Computed values

RuZn3 (I4/mmm) | r2SCAN | Δa/a (%) per 1% ΔV/V: 0.33 | Δc/c_0 in percent at a ΔV/V_0 of 1%: 0.34
rutile MgF2 (P42/mnm) | r2SCAN | Δa/a (%) per 1% ΔV/V: 0.36 | Δc/c_0 in percent at a ΔV/V_0 of 1%: 0.28
Cs5CdNi4F15 (P63/mmc) | r²SCAN+U | Δa/a (%) per 1% ΔV/V: 0.39 | Δc/c_0 in percent at a ΔV/V_0 of 1%: 0.23
MgCdGe2As4 (I-4) | r²SCAN+rVV10 | Δa/a (%) per 1% ΔV/V: 0.29 | Δc/c_0 in percent at a ΔV/V_0 of 1%: 0.42
BaAgSb (P63/mmc) | r²SCAN+rVV10 | Δa/a (%) per 1% ΔV/V: 0.22 | Δc/c_0 in percent at a ΔV/V_0 of 1%: 0.57
NdCrGe3 (P63/mmc) | r2SCAN | Δa/a (%) per 1% ΔV/V: 0.26 | Δc/c_0 in percent at a ΔV/V_0 of 1%: 0.48
HfCoAs (Pnma) | r2SCAN | Δa/a (%) per 1% ΔV/V: 0.36 | Δb/b (%) per 1% ΔV/V: 0.31 | Δc/c_0 in percent at a ΔV/V_0 of 1%: 0.32
Sr2CuInO3S (P4/nmm) | r2SCAN | Δa/a (%) per 1% ΔV/V: 0.25 | Δc/c_0 in percent at a ΔV/V_0 of 1%: 0.51
Ta2O5 (C2) | r2SCAN | Δa/a (%) per 1% ΔV/V: 0.68 | Δb/b (%) per 1% ΔV/V: 0.50 | Δc/c_0 in percent at a ΔV/V_0 of 1%: 0.20
Ba4In6O13 (Iba2) | r2SCAN | Δa/a (%) per 1% ΔV/V: 0.33 | Δb/b (%) per 1% ΔV/V: 0.33 | Δc/c_0 in percent at a ΔV/V_0 of 1%: 0.33
BaSr2MgSi2O8 (P-3m1) | r2SCAN | Δa/a (%) per 1% ΔV/V: 0.36 | Δc/c_0 in percent at a ΔV/V_0 of 1%: 0.28
CaAs2O6 (P-31m) | r2SCAN | Δa/a (%) per 1% ΔV/V: 0.19 | Δc/c_0 in percent at a ΔV/V_0 of 1%: 0.62
La2CrO6 (C2/c) | r2SCAN | Δa/a (%) per 1% ΔV/V: 0.38 | Δb/b (%) per 1% ΔV/V: 0.28 | Δc/c_0 in percent at a ΔV/V_0 of 1%: 0.35
CaAl2O(BO3)2 (R-3c) | r2SCAN | Δa/a (%) per 1% ΔV/V: 0.28 | Δc/c_0 in percent at a ΔV/V_0 of 1%: 0.43
shandite-type Ni3Sn2S2 (R-3m) | r2SCAN | Δa/a (%) per 1% ΔV/V: 0.41 | Δc/c_0 in percent at a ΔV/V_0 of 1%: 0.18
hcp Fe (P63/mmc) | r2SCAN | Δa/a (%) per 1% ΔV/V: 0.34 | Δc/c_0 in percent at a ΔV/V_0 of 1%: 0.33